polar orthorhombic Hf0.5Zr0.5O2(111) thin film (space group Pca2_1) with iridium (111) top and bottom electrodes shorted together, 6 cation planes thick, ordered alloy, fcc Ir strained to fit the film, abrupt single-domain model, polarization counted from cubic fluorite, with 1/2 H added for each outermost cation at its top interface, polarized away from the top interface; TASK on r2SCAN+rVV10 geometries (remark: not checked against measurements); electric field in the film perpendicular to the interfaces (positive in the polarisation direction) 0.4 MV/cm
H-terminated 4H-SiC(0001) (one H per top Si atom) after adsorption of 12.2 H per nm², removal of one surface atom as SiH4(g), in-plane supercell area: 0.98 nm2; HSE06//r2SCAN+rVV10 (remark: not checked against measurements; a rebuilt layer, which a real surface needn't reach; an upper bound; on the hexagonally stacked one of this polytype's two terraces); ΔE_removal at the most favorable site found, with any ligands drawn from the surface 0.32 eV
wurtzite AlN (P63mc), Si on Al's site next to a vacancy of N, net spin 1 μB at charge +1 and 0 μB at charge 0; r2SCAN (remark: such values missed their lab check); Franck–Condon shift dFC in charge state +1, from the geometry of charge state 0 0.81 eV; SHR in charge state +1, from the geometry of charge state 0 16; effective mode energy in charge state +1, one-dimensional +1/0 configuration coordinate 43 meV; Franck–Condon shift dFC in charge state 0, from the geometry of charge state +1 0.76 eV; SHR in charge state 0, from the geometry of charge state +1 14; effective mode energy in charge state 0, one-dimensional +1/0 configuration coordinate 45 meV
one additional C atom incorporated in an amorphous Ti35Si22N43 matrix, single model, transition state limiting the easiest long-range path, neighbours Si (1.79 Å), Si (1.94 Å), Ti (1.94 Å), ZPE not included; PBEsol on rescaled r2SCAN geometries (remark: not checked against measurements; a site's energy may be too low, if the glass itself settled; a most stable site has a host atom moved to another place, and a lower one may have been missed; for H in metallic glasses such barriers are mostly above the measured ones; a learned potential made the glass); activation energy for diffusion Qd 2.57 eV
the reaction Ru(dmbd)(CO)3* → Ru(dmbd)(CO)2* + CO* on Ru(0001) precovered with 3.8 NH per nm², 1.59 nm² cell, dmbd: 2,3-dimethylbutadiene; harmonic transition-state theory on RPBE//rev-vdW-DF2 (remark: a ligand is bound by another atom than usual; may be too fast, as any rise to the separated fragments isn't counted); log10(k1/s⁻¹), forward step, T = 200 °C 11.3; log10(k1/s⁻¹), forward step, T = 300 °C 11.6; log10(k1/s⁻¹), forward step, T = 400 °C 11.9
anatase (TiO2), Ti-site Mg neighboring the H interstitial, charge 0, spin 1/2, about Cs symmetry, nucleus: O with 3 Ti at 1.93 to 1.99 Å, 2.71 Å from the atom with the most spin, mean of 2 alike; HSE06 (remark: this charge is never the stable one); atomic p spin population ρp (PAW sphere) 0.032 electrons
GaSb, Ga-site Ti, μ_tot(q = 0) = 1 μB, μ_tot(q = -1) = 2 μB; r2SCAN (remark: this method missed its lab check); (-/0) charge transition level above the VBM 0.39 eV; (-/0) charge transition level below the CBM 0.03 eV
gaseous AsH2(CF3), name: (trifluoromethyl)arsine; G0W0@ωB97X-D3(BJ)//ωB97X-D3(BJ); ionisation energy of occupied level 1, counted from the highest, degenerate levels grouped 11.0 eV; ionisation energy of occupied level 2, counted from the highest, degenerate levels grouped 12.8 eV; ionisation energy of occupied level 3, counted from the highest, degenerate levels grouped 13.7 eV; ionisation energy of occupied level 4, counted from the highest, degenerate levels grouped 15.2 eV; ionisation energy of occupied level 5, counted from the highest, degenerate levels grouped 15.9 eV; ionisation energy of occupied level 6, counted from the highest, degenerate levels grouped 16.9 eV
gaseous CoCp(CO)(CNMe), name: carbonyl(cyclopentadienyl)(methyl isocyanide)cobalt; binary-encounter-Bethe (BEB) theory on G0W0 levels//ωB97X-D3(BJ) (remark: not checked against measurements); total cross section for ionization by electron impact at 8 eV 0.398 Å²; total cross section for ionization by electron impact at 10 eV 1.28 Å²; total cross section for ionization by electron impact at 12 eV 2.33 Å²; total cross section for ionization by electron impact at 15 eV 4.67 Å²; total cross section for ionization by electron impact at 20 eV 9.73 Å²; total cross section for ionization by electron impact at 30 eV 17.6 Å²
a-In-Ga-O (cation ratio In:Ga = 1:5), O atom (bonded to 1 In and 2 Ga; 3.36 Å from the defect) at interstitial H (charge -1; as a hydroxyl; nearest metals Ga at 2.5 Å, Ga at 2.5 Å, Ga at 2.6 Å, Ga at 2.6 Å and Ga at 2.9 Å); r2SCAN (remark: such values missed their lab check; a learned potential made the glass; metals trap two of the electrons, and in HSE06 such forms are almost never as stable as charge +1; includes a lasting rearrangement of the glass); ¹⁷O quadrupole coupling constant (C_Q) 4.89 MHz; asymmetry parameter η of the electric field gradient tensor 0.31
C diffusion along the coherent interface of Ir(111) with Ru(0001), 1:1 coincidence cell, rotation angle 0°, Ru strained by 0.5% and 0.5%; RPBE (remark: the same calculation in r2SCAN missed its lab check; an idealized interface); energy change on segregation from the lowest-energy site in bulk Ir (negative if energetically favourable) -0.44 eV
the aqueous half-reaction [Ru(C2H6O7P2)(H2O)4]⁺ + e⁻ ⇌ [Ru(C2H6O7P2)(H2O)4], ligand, in any protonation state: 1-hydroxyethane-1,1-diphosphonate; ωB97M-V/SMD//B3LYP-D4 with no outer waters and a literature proton hydration energy (remark: this method missed its lab check; the method's mean absolute error on like measurements is 0.49 V); standard half-cell reduction potential versus SHE 0.50 V